Simulation summary

compound, system, theory, remark, result
clean Ru(0001), "surface Ru atom (bonded to 9 Ru, and to Si of the adsorbate; 0.1 Å below the adsorbate-free surface's top heavy atom) beside reacted Si2Cl6 (split into ClSi (on Ru), 3 × Cl (on Ru) and Cl2Si (on Ru)), coverage = 0.99/nm2", PBEsol ΔSCF on r2SCAN+rVV10 geometries, "its lab check passed, but had no case like this; other products may be lower", "Ru 3d5/2 binding energy (referenced to the Fermi level, calibrated to one measured line) 279.59 eV; XPS chemical shift of Ru 3d5/2 from the substrate component -0.40 eV"
amorphous indium gallium zinc oxide with an atomic ratio of In:Ga:Zn = 1:2:1, "O atom (bonded to 2 In and 2 Ga at 1.91 to 2.33 Å), non-defective cell, melt-quench realization 1", LAK on r2SCAN geometries, such values missed their lab check; a learned potential made the glass, ¹⁷O QCC (C_Q) -1.55 MHz
"single Mo atom on free-standing ML h-BN with an N-rich 5-7 tilt grain boundary (N-N bonds, misorientation 21.8°)", -, HSE06+rVV10 on r2SCAN+rVV10 geometries, "the same calculation in r2SCAN+rVV10 missed its lab check; the highest hop lies on one face, not in the crossing", transition-state energy for penetration relative to the free atom 0.86 eV; energy of the penetration transition state referenced to the adatom on the pristine sheet 1.09 eV
clean Cu(111), "N atom (bonded to 2 H and C, and to Cu of the surface) of intact adsorbed aniline, coverage = 1.14/nm2", RPBE ΔSCF on r2SCAN+rVV10 geometries, "its lab check passed, but had no case like this", "N 1s binding energy (referenced to the Fermi level, calibrated to one measured line) 400.20 eV"
gas-phase reaction Si2Cl6 → SiCl2SiCl3 + Cl, -, a collision-limit estimate on ωB97M-V//PBE0-D3(BJ) with Lindemann falloff, not checked against measurements, "lg(k_upper / s⁻¹) at 300 °C, 100 Pa of N2 -23.2"
the gas-phase dissociative ionization e⁻ + AlH2(OH) → AlH2 + OH⁺ + 2 e⁻, -, B2GP-PLYP-D3(BJ)//ωB97X-D3(BJ), not checked against measurements, thermochemical threshold at 0 K 18.46 eV
β-Si3N4(0001) surface with 6.0 NH2 and 6.0 NH groups per nm², "F atom (in F5Mo; bonded to Mo; F-Mo 1.90 Å; one of 4 alike) of the adsorbed product of the step N-H* + MoF6 → N-MoF5* + HF, coverage = 0.67/nm2", r2SCAN ΔSCF on r2SCAN+rVV10 geometries, not checked against measurements; the product may have lower forms, F 1s binding energy shift relative to F bonded to Mo in gas-phase MoF6 -5.25 eV; initial-state F 1s chemical shift referenced to Mo-bonded F in the free MoF6 molecule -4.11 eV; final-state component ΔE_final of the F 1s shift from F bonded to Mo in MoF6 gas -1.14 eV
SiCl2CH3 adsorbed on the Co/Si termination of CoSi(100), -, r2SCAN+rVV10//rev-vdW-DF2, the same calculation in rev-vdW-DF2 missed its lab check; the slab's lower magnetic state isn't used, "energy of formation from CH4(g), SiH4(g), HCl(g) and H2(g) -2.96 eV"
Si0.5Ge0.5(100) (2×1) reconstruction with one H on each atom of the dimers, "etch step (*Si)2(*SiH)GeH + Cl2(g) → (*Si)2GeHCl + *SiHCl (Cl2 breaking the Ge-Si dimer bond), 1.22 nm² cell, Ge site starting with one 1.54 Å bond to H and 2.40, 2.41 and 2.44 Å bonds to Si", HSE06-D3(BJ)//r2SCAN+rVV10, not checked against measurements; one random arrangement of the alloy, "pre-reaction adsorption energy, negative for a bound state -0.26 eV; reaction energy from the separated reactants to the product -3.20 eV; minimum ΔE_rxn over the sites sampled (separated reactants → product) -3.37 eV"
the gas-phase ligand exchange CuI + Al(CH3)3 → Cu(CH3) + Al(CH3)2I, -, PW6B95-D3(BJ)//ωB97X-D3(BJ), not checked against measurements, enthalpy of reaction at 298 K 25.2 kJ mol⁻¹
F-bearing a-SiO2 in a rearranged geometry after 1:2 exchange of O for F at 0.7 O sites/nm², 1.45 nm² surface cell, RPBE//r2SCAN+rVV10, one patch of a glass that a learned potential made, ΔE_vac vs. the unmodified surface (referenced to the potential deep in the slab) -0.01 eV
SiH2Cl adsorbed on Ru/Si-terminated CsCl-type RuSi(110), -, optB88-vdW//rev-vdW-DF2, the same calculation in rev-vdW-DF2 missed its lab check, "ΔEf (vs. SiH4(g), HCl(g), H2(g)) -2.14 eV"